crystal & symmetry & case & functional & result \\
\hline
AlGa & Cmcm & - & r²SCAN & lowest optical phonon at the zone centre (negative if imaginary) -44.16 cm⁻¹ \\
Ga$_2$AlAs$_3$ & Cmc2$_1$ & Cmc21 order with 44% unlike pairs & GGA-PBEsol & formation energy -0.3 eV/atom \\